Calculated properties

ZrW2 [Fd-3m]; GGA-PBE; density of states within about 0.4 eV of the Fermi level 0.496 states/eV per atom